First-principles data

Ba2Ru3O8 (C2/m) was studied in MACE-MPA-0 (machine-learned potential), where its lowest optical phonon at the zone centre (negative if imaginary) equals 85.90 cm⁻¹.
MnPd2 (Pnma) was studied in MACE-MPA-0 (machine-learned potential), where its volume equals 15.3 Å³/atom.
Within r²SCAN, Nb3VAu2 (P1) is found to have a density of 11.86 g/cm³ and a mean distance to the nearest neighbour of 2.735 Å.
Within SevenNet-0 (machine-learned potential), HgCdSTe (R3m) is found to have an elastic constant C44 of 7.77 GPa, a Poisson's ratio (Hill average) of 0.387, a longitudinal speed of sound in a polycrystal of 2.837 km/s, a transverse speed of sound in a polycrystal of 1.219 km/s and an elastic Debye temperature of 129.7 K.
Within r²SCAN+D3(BJ), Zr3S4Te2 (P3m1) is found to have a density of states within about 0.2 eV of the Fermi level of 0.205 states/eV per atom.
Within rev-vdW-DF2, Ta2CdBr6 (C2/m) is found to have a volume of 25.8 Å³/atom.
Ga5P2AsSb2 (I-4m2) (-3% equibiaxial strain in (001)) was studied in r²SCAN, where its strain normal to the (001) plane equals 2.553 %.
Within r²SCAN, V5Mo3 (P4/mmm) (uniaxial strain ∥ [001]: +2.4%, transverse dimensions constant) (remark: doubtful) is found to have an energy relative to the unstrained cell of 8.134 meV/atom.
Within rSCAN, Ga5Al3Se5S3 (P3m1) is found to have a theoretical smallest direct gap of 1.887 eV.
MgTaRuPt (F-43m) was studied in LDA, where its energy of formation equals -0.44 eV/atom.
TaRe2S2Se4 (P3m1) was studied in r²SCAN+D3(BJ), where its density of states within about 0.2 eV of the Fermi level equals 0.829 states/eV per atom.
Rh2CoPtAl4 (R-3m) (-2% equibiaxial strain in (0001)) was studied in GGA-PBEsol, where its net moment equals 0.11 μB/atom.
Sc4RhAu2Ga (R-3m) was studied in r²SCAN+rVV10, where its density of states within about 0.2 eV of the Fermi level equals 0.597 states/eV per atom.
Within SOGGA, I2Br (C2) (+0.5% uniaxial strain along [100]) is found to have a mean electron mass of 0.71 m_e.
Within WC, CdTiN2 (P3m1) is found to have a theoretical band gap of 0.63 eV.
WMo2CrC4 (Cm) was studied in TM (remark: doubtful: it includes the strain energy of another functional's geometry), where its energy of formation equals -0.14 eV/atom.